Computed values

| Compound | Space group | System | Theory | Calculated E_g^dir [eV] |
|---|---|---|---|---|
| orthorhombic BaSr2O3 | Immm | (100) surface plane, 3.7 Å thick layer | HISS | 3.388 |
| orthorhombic BaHOBr | Pnma | (010) surface plane, 10.8 Å thick layer | PBEsol+D3 | 4.151 |